Computed values

Compound	Space group	Method	Remark	Formation energy from the elements [eV/atom]
Cd2HgS2Te	Imm2	r2SCAN meta-GGA	doubtful: it includes the strain energy of another functional's geometry	-0.6
hexagonal LaIn2	P6/mmm, #191	r2SCAN meta-GGA	-	-0.7